First-principles data

## Ni$_3$PtGe$_2$ (P4mm, No. 99)
GGA-PBEsol results
D(E) averaged from about 0.4 eV below to about 0.4 eV above E$_F$: 0.285 states/eV per atom